| crystal | space group | functional | calculated TB-mBJ bandgap [eV] |
|---|---|---|---|
| In7RhSe20 | P1 | mBJ | 1.20 |
| Mg2Cd3Se5 | I-4m2 | mBJ | 2.50 |